When the reaction triazole → C2H3N3* (with its ring open; triazole = 1,2,4-triazole) on bare TiN(100) surface (lateral cell area: 1.16 nm²) is calculated with optB88-vdW//r²SCAN+rVV10 (remark: not checked against measurements), the energy change of reaction from isolated reactants to adsorbed products is -1.96 eV. We ran r²SCAN+rVV10 on the reaction HfCp(OMe)3 → C8H13HfO3* + H* (by C-H scission; HfCp(OMe)3 = (cyclopentadienyl)trimethoxohafnium) at a full inhibitor layer of acetylacetone (enol) (bound by Hacac → C5H7O2* + ½ H2; 2.5 per nm²), less one molecule per cell, on clean Ru(0001) (lateral cell area: 1.57 nm²) (remark: not checked against measurements; other bonds change too) and found that its energy change of reaction from isolated reactants to adsorbed products is -1.09 eV. When loss of one I atom from adsorbed SiH<sub>2</sub>I<sub>2</sub> to the surface, forming SiH<sub>2</sub>I* and I*, on Si-terminated CoSi<sub>2</sub>(111) is calculated with optB88-vdW//rev-vdW-DF2 (remark: not checked against measurements), the ΔE<sub>rxn</sub> (species adsorbed separately) is -1.15 eV. When the reaction SiHN(C(CH3)(NCH(CH3)2))(CH(CH3)2)* → SiN(C(CH3)(NCH(CH3)2))(CH(CH3)2)* + H* on Ni/Si-terminated NiSi(111) is calculated with rev-vdW-DF2 (remark: not checked against measurements; the surface itself rearranges), the ΔE<sub>rxn</sub> (species adsorbed separately) is -0.78 eV. We ran HSE06-D3(BJ)//r²SCAN+rVV10 on the reaction Ru(EtCp)2 → Ru(EtCp)* + EtCp* (Ru(EtCp)2 = bis(ethylcyclopentadienyl)ruthenium) on wurtzite CoO(0001) with 5.7 bridging OH per nm² (a model of native cobalt oxide) (lateral cell area: 1.40 nm²) (remark: not checked against measurements) and found that its energy of the adsorbed products relative to the separated reactants, with surface annealing is 1.09 eV. We ran r²SCAN+rVV10 on the reaction H* + H* → H2(g) (recombinative desorption) at the two atoms of one dimer (Si-H and Si-H) on otherwise clean Si(001)-2×1, calculated in a cell of four dimers (1.18 nm² slab cell) (remark: not checked against measurements) and found that its ΔE<sub>rxn</sub> (separated products) is 2.10 eV, its energy of reaction to the adsorbed products (desorption not included) is 2.04 eV and its energy needed to release the adsorbed product into the gas phase is 0.06 eV. When *CH<sub>2</sub>C(O)CHCHCH → *CH<sub>2</sub>C(O)CHCCH + *H over Mo(110) is calculated with RPBE//rev-vdW-DF2 (remark: not checked against measurements), the ΔE<sub>rxn</sub> (species adsorbed separately) is -0.47 eV. When CH<sub>3</sub>CCHC(CH<sub>3</sub>)O* → CH<sub>3</sub>CCHCCH<sub>3</sub>* + O* on Al/Ir-terminated IrAl(110) is calculated with optB88-vdW//rev-vdW-DF2 (remark: not checked against measurements), the ΔE<sub>rxn</sub> (species adsorbed separately) is -0.64 eV. When the reaction [C4H7O2]* + HfCl4 → Cl* + [C4H7O2]HfCl3 at a full inhibitor layer of butanoic acid (bound by nPrCOOH + NH2* → C4H7O2* + NH3; 4.3 per nm²) on amorphous Si3N4 with 4.3 NH2 and 4.3 NH per nm² (1.16 nm² cell) is calculated with rev-vdW-DF2//r²SCAN+rVV10 (remark: not checked against measurements; its edge-sharing tetrahedra may be unusually reactive; one patch of a glass that a learned potential made; the separated products may be too high; the slab has a lower form), the net reaction energy with reactants and products at infinite separation is 0.20 eV. When the reaction Ir(cod)(Cp)* + O* → Ir(cyclo[CCHCHCHCH])(cod)* + OH* on Ir(211) (cod: 1,5-cyclooctadiene) is calculated with r²SCAN+rVV10//rev-vdW-DF2 (remark: this method puts whole depositions too far uphill), the ΔE<sub>rxn</sub> (species adsorbed separately) is -3.33 eV. We ran optB88-vdW//rev-vdW-DF2 on SiH<sub>3</sub>F* dissociation to SiH<sub>3</sub>* + F* over the Ru/Si-terminated CsCl-type RuSi(110) slab (remark: not checked against measurements) and found that its ΔE<sub>rxn</sub> (species adsorbed separately) is 0.43 eV. When the decomposition of adsorbed Al(acac)Cl into adsorbed AlCl and adsorbed acetylacetonate on CoAl(110) with Al/Co termination (acac: acetylacetonate) is calculated with optB88-vdW//rev-vdW-DF2 (remark: this method puts whole depositions too far uphill; the program warned about an electronic state), the ΔE<sub>rxn</sub> (species adsorbed separately) is 0.64 eV. We ran rev-vdW-DF2 on SiH<sub>2</sub>N(C(CH<sub>3</sub>)(NCH<sub>3</sub>))(CH<sub>3</sub>)_ad → Me-amd_ad + SiH<sub>2</sub>_ad at the (100) surface of Ni<sub>2</sub>Si (δ phase, Ni-terminated, b < a < c) (Me-amd: N,N'-dimethylacetamidinate) (remark: not checked against measurements) and found that its ΔE<sub>rxn</sub> (species adsorbed separately) is 0.31 eV. When transfer of one H atom from adsorbed cyclo[CH<sub>2</sub>CH<sub>2</sub>CH<sub>2</sub>CH<sub>2</sub>CH<sub>2</sub>CH<sub>2</sub>] to the surface, giving cyclo[CH<sub>2</sub>CH<sub>2</sub>CH<sub>2</sub>CH<sub>2</sub>CH<sub>2</sub>CH]*, on the silicon-terminated (110) facet of Mo<sub>3</sub>Si is calculated with rev-vdW-DF2 (remark: not checked against measurements), the ΔE<sub>rxn</sub> (species adsorbed separately) is 0.21 eV. When the reaction [C5H14NSi]* + HfCp2Cl2 → Cl* + [C5H14NSi]Hf(C5H5)2Cl* (HfCp2Cl2 = dichlorobis(cyclopentadienyl)hafnium) at a full inhibitor layer of (dimethylamino)trimethylsilane (bound by SiMe3(NMe2) → SiC5H14N* + ½ H2; 2.0 per nm²) on clean W(110) (lateral cell area: 1.48 nm²) is calculated with optB88-vdW//r²SCAN+rVV10 (remark: not checked against measurements), the energy change of reaction from isolated reactants to adsorbed products is 0.15 eV. We ran rev-vdW-DF2 on the reaction CH3CHCH2N(CH3)CH3* → CH3N(CH3)CH2CHCH2* + H* on Al-terminated θ-CuAl2(001) (remark: not checked against measurements) and found that its ΔE<sub>rxn</sub> (species adsorbed separately) is 0.43 eV.